BaCr$_2$B$_2$O$_7$ [C2, #5]
functional: r2SCAN
magnetic moment: 0.00 μB/atom